DFT results

Q: What does r2SCAN with spin–orbit coupling give for holes in the valence band of Li3B7O12 [P-1, no. 2] (remark: The holes are so heavy that they may hop rather than move in bands, which the calculation assumes)?
A: The 600 K Seebeck coefficient when doped to 1e+18 carriers per cubic centimeter is 751 μV/K, the 600 K Seebeck coefficient when doped to 1e+19 carriers per cubic centimeter is 552 μV/K, the 600 K Seebeck coefficient when doped to 1e+20 carriers per cubic centimeter is 353 μV/K and the 600 K Seebeck coefficient when doped to 1e+21 carriers per cubic centimeter is 150 μV/K.

Q: What does r2SCAN with spin–orbit coupling give for holes in Sb2S3 [P21/m] (remark: The undoped crystal's own electrons and holes change the coefficient by 10 μV/K or more up to 10¹⁸ per cm³ at 900 K, and the second set's often at heavier doping and lower temperature too. Those values hang on the gap, and on giving electrons and holes the same relaxation time. r2SCAN usually makes a gap too narrow. HSE06 gives these bands a gap of 1.41 eV)?
A: The 600 K Seebeck coefficient when doped to 1e+18 carriers per cubic centimeter is 623 μV/K, the 600 K Seebeck coefficient when doped to 1e+19 carriers per cubic centimeter is 426 μV/K, the 600 K Seebeck coefficient when doped to 1e+20 carriers per cubic centimeter is 238 μV/K and the 600 K Seebeck coefficient when doped to 1e+21 carriers per cubic centimeter is 102 μV/K.

Task: estimate the HSE06 with spin–orbit coupling result for electrons in Zn2NI [Pnma].
Answer: 600 K Seebeck coefficient when doped to 1e+18 carriers per cubic centimeter -379 μV/K, 600 K Seebeck coefficient when doped to 1e+19 carriers per cubic centimeter -192 μV/K and 600 K Seebeck coefficient when doped to 1e+20 carriers per cubic centimeter -60 μV/K

Task: estimate the r2SCAN with spin–orbit coupling result for electrons in CdPo [F-43m] (remark: The undoped crystal's own electrons and holes change the coefficient by 10 μV/K or more up to 10¹⁸ per cm³ at 300 K, up to 10¹⁹ at 600 K and up to 10¹⁹ at 900 K, and the second set's often at heavier doping and lower temperature too. Those values hang on the gap, and on giving electrons and holes the same relaxation time. r2SCAN can close a real gap. HSE06 gives these bands no gap).
Answer: 600 K Seebeck coefficient when doped to 1e+18 carriers per cubic centimeter -55 μV/K, 600 K Seebeck coefficient when doped to 1e+19 carriers per cubic centimeter -92 μV/K and 600 K Seebeck coefficient when doped to 1e+20 carriers per cubic centimeter -49 μV/K

Q: What does r2SCAN with spin–orbit coupling give for electrons in C5H5Cs [Pnma]?
A: The 600 K Seebeck coefficient when doped to 1e+18 carriers per cubic centimeter is -669 μV/K, the 600 K Seebeck coefficient when doped to 1e+19 carriers per cubic centimeter is -471 μV/K, the 600 K Seebeck coefficient when doped to 1e+20 carriers per cubic centimeter is -278 μV/K and the 600 K Seebeck coefficient when doped to 1e+21 carriers per cubic centimeter is -109 μV/K.

Q: What does HSE06 with spin–orbit coupling give for negative charge carriers (e⁻) in thortveitite-type magnesium pyroarsenate?
A: The 600 K Seebeck coefficient when doped to 1e+18 carriers per cubic centimeter is -470 μV/K, the 600 K Seebeck coefficient when doped to 1e+19 carriers per cubic centimeter is -276 μV/K and the 600 K Seebeck coefficient when doped to 1e+20 carriers per cubic centimeter is -109 μV/K.

Task: estimate the r2SCAN with spin–orbit coupling result for holes in the valence band of Al7BN8 [Cm, no. 8].
Answer: 600 K Seebeck coefficient when doped to 1e+18 carriers per cubic centimeter 699 μV/K, 600 K Seebeck coefficient when doped to 1e+19 carriers per cubic centimeter 502 μV/K, 600 K Seebeck coefficient when doped to 1e+20 carriers per cubic centimeter 310 μV/K and 600 K Seebeck coefficient when doped to 1e+21 carriers per cubic centimeter 163 μV/K

Q: What does HSE06 with spin–orbit coupling give for electrons in CuRhO2 [P63/mmc]?
A: The 600 K Seebeck coefficient when doped to 1e+18 carriers per cubic centimeter is -679 μV/K, the 600 K Seebeck coefficient when doped to 1e+19 carriers per cubic centimeter is -481 μV/K, the 600 K Seebeck coefficient when doped to 1e+20 carriers per cubic centimeter is -286 μV/K and the 600 K Seebeck coefficient when doped to 1e+21 carriers per cubic centimeter is -120 μV/K.

Q: What does r2SCAN with spin–orbit coupling give for negative charge carriers (e⁻) in trigonal lithium potassium sulfate?
A: The 600 K Seebeck coefficient when doped to 1e+18 carriers per cubic centimeter is -519 μV/K, the 600 K Seebeck coefficient when doped to 1e+19 carriers per cubic centimeter is -323 μV/K and the 600 K Seebeck coefficient when doped to 1e+20 carriers per cubic centimeter is -144 μV/K.

Q: What does r2SCAN with spin–orbit coupling give for holes in the valence band of Sr2ScSbO6 [P2_1/c, no. 14]?
A: The 600 K Seebeck coefficient when doped to 1e+18 carriers per cubic centimeter is 821 μV/K, the 600 K Seebeck coefficient when doped to 1e+19 carriers per cubic centimeter is 622 μV/K, the 600 K Seebeck coefficient when doped to 1e+20 carriers per cubic centimeter is 424 μV/K and the 600 K Seebeck coefficient when doped to 1e+21 carriers per cubic centimeter is 228 μV/K.

Q: What does HSE06 with spin–orbit coupling give for negative charge carriers (e⁻) in niobium oxytribromide [P-42_1m, no. 113] (remark: The electrons are so heavy that they may hop rather than move in bands, which the calculation assumes)?
A: The 600 K Seebeck coefficient when doped to 1e+18 carriers per cubic centimeter is -744 μV/K, the 600 K Seebeck coefficient when doped to 1e+19 carriers per cubic centimeter is -546 μV/K, the 600 K Seebeck coefficient when doped to 1e+20 carriers per cubic centimeter is -349 μV/K and the 600 K Seebeck coefficient when doped to 1e+21 carriers per cubic centimeter is -160 μV/K.

Task: estimate the HSE06 with spin–orbit coupling result for holes in the valence band of zinc cyanamide [I-42d, no. 122].
Answer: 600 K Seebeck coefficient when doped to 1e+18 carriers per cubic centimeter 783 μV/K, 600 K Seebeck coefficient when doped to 1e+19 carriers per cubic centimeter 584 μV/K, 600 K Seebeck coefficient when doped to 1e+20 carriers per cubic centimeter 386 μV/K and 600 K Seebeck coefficient when doped to 1e+21 carriers per cubic centimeter 191 μV/K